{"formula": "Y2RuNi3Ga4", "sg": "P-4m2", "case": "Sn substituting for Ga (site 2 of 3), 1 in 16", "xc": "HSE12s", "density of electronic states g(E) within roughly 0.4 eV on either side of the Fermi level [states/eV per atom]": 0.406}